Calculated properties

1. InGaAl2O6 in R3: PBE (remark: doubtful) hole mass (harmonic mean over directions) 2.027 m_e